DFT results

Cr3Se4, sheet
functional: LDA
magnetic moment: 1.42 μ_B/atom

tetragonal Ni2Pd (I4/mmm, No. 139)
functional: PET-OMat-S (machine-learned potential)
volume per atom: 12.4 Å^3/atom